Calculated properties

According to HSE06 ΔSCF on r2SCAN+rVV10 geometries, a C atom (in C2H6GaN; bonded to 3 H and N; one of 2 alike) of the adsorbed product of the step O-Ga(NMe2)2* + H → O-Ga(NMe2)* + HNMe2 (earlier: Ga(NMe2)3 monomer binds at O-H and loses NMe2 as HNMe2) on OH-terminated α-cristobalite SiO₂(101) bearing 4.9 single Si–OH groups per square nanometer (0.61 nm⁻² coverage) (remark: its lab check passed, but had no case like this; the product may have lower forms) has a C 1s core ionization energy (relative to the vacuum level of the surface with no adsorbate, calibrated using one experimental peak) of 291.24 eV.
According to HSE, the Re(Al) defect in wurtzite AlN (total spin moment of 0 μB in the +4 charge state and 1 μB in the +3 charge state) (remark: an unsure charge correction) has a (4+/3+) defect level above the top of the valence band of 0.10 eV and a (4+/3+) defect level below the bottom of the conduction band of 5.49 eV.
At the HISS level, interstitial oxygen near the 4H-SiC(112̄0)/SiO₂ interface (1.7 Å into the 4H-SiC from interface 2, bonded to 3 Si at charge +2, bonded to 1 C + 1 Si at charge -2, Fermi level at the VBM of 4H-SiC, against O2 molecules) (remark: one site in one model; includes a wider rearrangement of the stack; the defect moves or rebonds away from this site; not converged with the cell's size; not checked against measurements) shows a defect formation energy in charge state +2 of -3.93 eV.
According to r²SCAN, diffusion of the O self-interstitial along the (-101) twin boundary in monoclinic HfO2 (charge -2) (remark: this method missed its lab check; no finite-size charge correction) has a migration barrier along [1̄01̄] of 1.12 eV.
According to BEEF-vdW on rev-vdW-DF2 geometries, an ordered monolayer of the sulfonic acid C10H5F17O3S (R-SO3H → RSO3* + H*, R = 1H,1H,2H,2H-perfluorodecyl, H* on a surface anion) on bare (001)-oriented monoclinic ZrO₂ surface (coverage 1.86 molecules nm⁻², 1 per surface cell) (remark: not checked against measurements; the surface may rebuild to a lower form; includes a rearrangement of the surface) has a monolayer formation energy per molecule from the uncoated substrate and the vapor (negative values favorable) of -3.14 eV.
At the rev-vdW-DF2//r2SCAN+rVV10 level, the reaction H* → H(g) (desorption of a radical) at a surface In atom at the trench's edge on β2 phase of the otherwise clean InAs(001)-(2×4) surface (an adjacent As free of adsorbates, cell area 2.96 nm²) (remark: not checked against measurements) shows an E_des of 1.58 eV.
At the r²SCAN level, a •N≡Ga3 dangling bond with an added H, near the interface of HfO₂ on GaN(0001) (d = 1.3 Å into GaN, interface 2: N-polar GaN(0001̄)/HfO₂) (remark: one site in one model; shallow levels aren't counted; a lower structure may be missing) shows a charge state stable throughout the band gap of GaN of 0.00 e.
According to HSE, an N-vacancy–2H complex near the interface of a SiO₂ overlayer on the polar GaN faces (d = 1.3 Å into GaN, interface 1: Ga-polar GaN(0001)/SiO₂) (remark: one site in one model; this method missed its lab check) has an isotropic hyperfine coupling constant A_iso of the 69Ga nucleus with the most spin density, charge state 0 of 1440.5 MHz.
According to r²SCAN, an O atom (bonded to 4 Zn; 3.11 Å from the defect) at an O vacancy with one H 2.6 Å away (charge +1; as H on metal; the missing O was bonded to 1 In and 3 Zn; the metals nearest to the vacant site are Zn at 2.4 Å, Zn at 2.6 Å, Zn at 2.7 Å, In at 2.9 Å and Zn at 3.1 Å) in amorphous indium-zinc oxide (1:5 In:Zn) (remark: not checked against measurements; a learned potential made the glass; includes a lasting rearrangement of the glass; without the cell's charged background, about 0.2 eV higher per unit of positive charge; with the core hole its sign may differ) has an initial-state O 1s core-level binding energy shift relative to the O average in the defect-free film of 0.65 eV and an initial-state contribution to the O 1s binding energy shift, referenced to the same atom with no defect present of 0.30 eV.
According to r²SCAN, Cl diffusion along the Σ = 5 symmetrical [001] tilt boundary on the (310) plane in body-centred cubic W (remark: this method missed its lab check) has an E_m^[001] (Cl interstitial/interstitialcy) of 1.06 eV and an E_m^[13̄0] (Cl interstitial/interstitialcy) of 1.06 eV.
At the HSE06 ΔSCF on r2SCAN+rVV10 geometries level, a Cl atom (bonded to Hf, and to Si of the surface; one of 2 alike) of intact adsorbed HfCl4 on clean 4H-SiC (112̄0) (0.93 nm⁻² coverage) (remark: not checked against measurements) shows a chemical shift ΔE_b of the chlorine 2p3/2 binding energy relative to chlorine bonded to hafnium in HfCl₄ vapour of -0.86 eV.
According to ωB97M-V/SMD//B3LYP-D4, NH₃-facilitated water attack on cluster-modeled SiCN (Si(CH₂SiH₃)(OH)₂-NHSiH₃) with Si-N bond rupture in an aqueous medium (microsolvated by 3 extra waters, 1 mol/L etchant, associative route) (remark: this method missed its lab check; the change with temperature is unreliable; ωB97M-V's Si-N barriers are far below those from measured etch rates) has a Gibbs free energy barrier at 80 °C (largest rise from the reactants or any preceding minimum) of 88.7 kJ/mol and a log10 k (Eyring, per bond, k in s⁻¹, 80 °C, 1 M etchant) of -0.3.
At the GGA-PBEsol level, wurtzite ZnS containing 8.33 at.% calcium relative to total cations (stress-free, Zn₄₄Ca₄S₄₈ SQS supercell, one configuration, monodomain) (remark: not checked against measurements) shows a piezoelectric charge coefficient (d33) of 8.0 pm/V, a piezoelectric charge coefficient (d31) of -3.4 pm/V, a piezoelectric charge coefficient (d15) of -4.8 pm/V and a clamped-film piezoelectric coefficient d33,f along c of 4.93 pm/V.
According to PW6B95-D3(BJ)//ωB97X-D3(BJ), an intermediate in the gas-phase formation of Hf(CH₃)F₃ and In(CH₃)₂F from HfF₄ and In(CH₃)₃ via ligand exchange (singlet state, after bond formation but before bond cleavage) (remark: not checked against measurements) has a H_rel (298 K, separated reactants as zero) of -45.1 kJ/mol.
According to r²SCAN, an O atom (bonded to 3 Ga; 2.95 Å from the defect) at an O vacancy holding two H (charge 0; as two H on metals; the missing O was bonded to 2 In and 2 Ga; nearest metals Ga at 2.0 Å, Ga at 2.0 Å, In at 2.6 Å, In at 2.6 Å and Ga at 3.5 Å) in amorphous indium-gallium oxide (2:1 In:Ga) (remark: such values missed their lab check; a learned potential made the glass) has a ¹⁷O quadrupole coupling constant (C_Q) of 7.16 MHz and an EFG asymmetry parameter η of 0.45.
According to a mean-field microkinetic model on r2SCAN+rVV10//rev-vdW-DF2 (worse than guessing on published processes), thermal ALD of CuAl2 on Al/Cu-terminated θ-CuAl2(101) from Cu(hfac)(cod), then AlCl3, then H2 (doses: 10 Pa for 2 s then 100 Pa for 10 s then 100 Pa for 10 s, with 5 s purges, cod: 1,5-cyclooctadiene, hfac: hexafluoroacetylacetonate) (remark: this model missed its lab check; the precursor already loosens a ligand as it lands; the model has no sink for the precursor's carbon, so any that stays limits growth; saturation is unsure, as dense layers rebuild the surface; no growth of CuAl2, with solid C favoured; that may be false, as this functional puts deposition too far uphill) has a net Al growth per cycle at 200 °C of -0.0058 atoms/nm², a net Cu growth per cycle at 200 °C of 0.00 atoms/nm², a net Al growth per cycle at 300 °C of 0.00 atoms/nm² and a net Cu growth per cycle at 300 °C of 0.0056 atoms/nm².
According to rev-vdW-DF2, Al(CH₃CH(CH₂)CH₃)3Br(a) → Al(CH₃CH(CH₂)CH₃)3(a) + Br(a) on Al-terminated D0_23-type ZrAl₃(110) (remark: this method missed its lab check; no saddle was found on the path; a reactant or product has no intact minimum) has an energy of the highest point on the proposed path relative to the adsorbed reactant of 0.19 eV.
According to RPBE//r2SCAN+rVV10, F-covered ZrN(100) at a coverage of 1.2 F atoms/nm², starting from the clean surface (A = 0.84 nm² per surface cell) has a WF of 2.88 eV and a work-function difference, modified minus unmodified surface of 0.76 eV.
According to rev-vdW-DF2, the reaction Ru(C6H6)(chd)* → Ru(chd)* + C6H6* on Al-terminated RuAl(100) precovered with 1.9 CH3CH(CH2)CH3 per nm² (1.61 nm² cell, chd: 1,3-cyclohexadiene) (remark: this method missed its lab check on clean surfaces' barriers; only an estimate, as no saddle converged; it binds differently on the clean surface; the clean surface's value is doubtful) has a ΔE_TS relative to the clean surface (gas-phase reference for both) of -0.34 eV.
According to r²SCAN, an O atom (bonded to 1 Ga and 3 Zn; 3.09 Å from the defect) at an O vacancy holding two H (charge 0; as two H on metals; the missing O was bonded to 1 Ga and 3 Zn; nearest metals Ga at 1.7 Å, Zn at 2.2 Å, Zn at 2.4 Å, Zn at 2.5 Å and Zn at 3.3 Å) in amorphous Ga-Zn oxide (Ga:Zn = 1:2) (remark: such values missed their lab check; a learned potential made the glass; includes a lasting rearrangement of the glass) has a ¹⁷O quadrupole coupling constant (C_Q) of -2.21 MHz and an EFG asymmetry parameter η of 0.15.
At the rev-vdW-DF2//r2SCAN+rVV10 level, the reaction SnH3* + H* → SnH2* + H2(g) (elimination from an adsorbed fragment; the group's H leaves with the other site's H) at the two atoms of one dimer (Si-SnH3 and Si-H) on otherwise H-terminated Si(001)-(2×1) (lateral cell size 2.36 nm²) (remark: not checked against measurements; the path's product lies well above the lowest) shows a reaction energy to the separated products of 1.96 eV.
At the r2SCAN with semicore states level, an O atom (bonded to 3 Ga at 1.87 to 1.90 Å) in amorphous gallium-zinc oxide (5:1 Ga:Zn) (non-defective cell, melt-quench realization 4) (remark: such values missed their lab check; a learned potential made the glass) shows a ¹⁷O quadrupole coupling constant (C_Q) of 6.27 MHz.
At the LAK on r2SCAN geometries level, an O atom (bonded to 3 In at 2.01 to 2.14 Å) (the lower in coupling of 2 such) in amorphous indium-gallium oxide (3:1 In:Ga) (non-defective cell, melt-quench realization 7) (remark: such values missed their lab check; a learned potential made the glass) shows a ¹⁷O quadrupole coupling constant (C_Q) of 3.86 MHz.
According to harmonic transition-state theory on optB88-vdW//rev-vdW-DF2, the reaction Ru(CH2CHCH2)2(cod)* → Ru(CH2CHCH2)2* + cod* on Ru(0001) precovered with 7.5 NH per nm² (1.59 nm² cell, cod: 1,5-cyclooctadiene) (remark: the same calculation in rev-vdW-DF2 missed its lab check on clean surfaces' barriers; the layer has a lower arrangement that the search missed; may be too fast, as any rise to the separated fragments isn't counted) has a log10 of the forward rate coefficient in s⁻¹ at 200 °C of -7.7, a log10 of the forward rate coefficient in s⁻¹ at 300 °C of -3.5, a log10 of the forward rate coefficient in s⁻¹ at 400 °C of -0.5 and a log10(s_r) at 300 °C, with s_r the reactive sticking coefficient without blocking by the layer of -11.8.
At the HSE06-D3//r2SCAN+rVV10 level, acetylacetone (enol) adsorbed on GaN(10-10), with one F on each top Ga and one H on each top N (coverage 1.01 × 10¹⁴ cm⁻², molecular state) (remark: not checked against measurements) shows a binding energy to the surface (negative if bound) of -0.87 eV.
At the one-shot HSE06 on r2SCAN+rVV10 orbitals and geometries level, an m-Hf₀.₅Zr₀.₅O₂ (1̄11) slab in vacuum (P21/c, 6 cation layers) (Hf/Zr planar ordering, bare, 1 Ca_Hf and 1 V_O per 44 Å² cell, dopants in the central layers) (remark: not checked against measurements) shows a Ca solution energy with rock-salt CaO as the Ca source and monoclinic HfO₂ as the sink of 1.389 eV per Ca.
According to harmonic transition-state theory on optB88-vdW//rev-vdW-DF2, the reaction Al(EtCp)I* → Al(EtCp)* + I* on Al/Ir-terminated IrAl(110) (remark: the same calculation in rev-vdW-DF2 missed its lab check on barriers; an adsorbate's ring lies on the surface, and has nearly left its metal; the barrier may be far too high, as the path may not begin at the reactant's lowest pose; no saddle, as the path falls straight to the products) has a log10 of the forward rate coefficient in s⁻¹ at 200 °C of 10.1, a log10 of the forward rate coefficient in s⁻¹ at 300 °C of 10.8 and a log10 of the forward rate coefficient in s⁻¹ at 400 °C of 11.3.
At the r2SCAN+rVV10//rev-vdW-DF2 level, an adlayer of atomic Cu on Al/Cu-terminated η2-CuAl(001) (axes b < c < a) (lateral cell area: 1.23 nm²) (remark: not checked against measurements) shows an average formation energy per adsorbate with respect to solid Cu, 0.8 adsorbates/nm² of 0.84 eV, an average formation energy per adsorbate with respect to solid Cu, 8.1 adsorbates/nm² of 0.09 eV, an average formation energy per adsorbate with respect to solid Cu, 20.3 adsorbates/nm² of 0.15 eV and an average formation energy per adsorbate with respect to solid Cu, 23.5 adsorbates/nm² of 0.15 eV.
At the HSE06-D3(BJ)//r2SCAN+rVV10 level, the reaction Pb (adatom) + Si (top layer) → Pb (top layer) + Si (adatom) (an adatom's exchange into the top layer) on clean Si(001)-2×1, strained by +1.5% in its plane (2.44 nm² cell) (remark: not checked against measurements; a bare dimer is flat rather than buckled in some state; its electronic state is in doubt; on this stretched face a flat dimer may be lower) shows a ΔE_rxn of 0.42 eV and a ΔE_r (product at best site found) of 0.26 eV.
At the rev-vdW-DF2 level, subsurface interstitial S under the Mo(100) surface (1.3 S atoms/nm², most stable site 2.15 to 4.3 Å deep) shows a z(S) − z(top atoms of clean surface) of -4.35 Å, a nearest-neighbor S–Mo distance of 2.16 Å and a QTAIM charge of S of -1.12 e.
According to r2SCAN + one-dimensional multiphonon theory with HSE06 coupling, the Cr(Ga) defect in zinc-blende GaSb (F4̄3m) (total spin moment of 3 μB in the 0 charge state and 4 μB in the -1 charge state) (remark: may be a broken-symmetry spin state; from an extrapolated curve; other routes probably dominate; such values missed their lab check badly, and real capture can be far faster) has a direct MPE electron capture cross section at room temperature (initial charge 0) of 3.2e-21 cm².
According to RPBE on r2SCAN geometries, zinc diffusion via vacancies in NbN (P6̄m2) (replacing niobium, with a niobium-site vacancy as its partner) (remark: not checked against measurements; activation energies built on it missed their lab check) has an in-plane migration barrier, (001) plane of 2.28 eV, an E_m (3D), upper bound of 3.44 eV and an E_saddle,max (solute hops) − E_min (solute–vacancy pair) of 0.79 eV.